| compound | symmetry | method | remark | result |
|---|---|---|---|---|
| CaZn7Fe2O10 | Cm | r2SCAN | - | maximum atomic magnetic moment μ_max 3.26 μ_B; saturation magnetic polarisation J_s 0.00 T; absolute spin polarisation at the Fermi level 0.0 %; ferromagnetic stabilization energy relative to the lowest competing magnetic order -26 meV per magnetic atom |
| hexagonal FeYO3 | P6_3cm | r2SCAN+U | the magnetic order is undecided | magnetic moment 0.00 μ_B/atom |
| ThScSi | I4/mmm | r2SCAN | - | crystal density 7.00 g cm⁻³; formation energy with respect to competing phases 24 meV atom⁻¹; E_coh per atom 5.51 eV per atom; density of states at the Fermi energy 0.70 per eV per atom |
| MgVO2 | R-3m | PBE | - | heat of formation -2.04 eV per atom |
| WLaO4Br | P-1 | DD-RSH-CAM with spin-orbit coupling | - | calculated minimum direct energy gap less the fundamental gap with the dielectric-dependent range-separated hybrid DD-RSH-CAM 0.37 eV |
| Ru2La2KCl2 | Amm2 | r2SCAN+rVV10 | - | crystal density 5.19 g cm⁻³; formation energy with respect to competing phases 37 meV atom⁻¹; E_coh per atom 4.92 eV per atom; density of states at the Fermi energy 0.48 per eV per atom |
| LaCa4SbTe4 | Cmmm | r2SCAN | - | heat of formation -1.80 eV per atom |
| RhSbO4 | I4_1md | r2SCAN | - | heat of formation -1.30 eV per atom |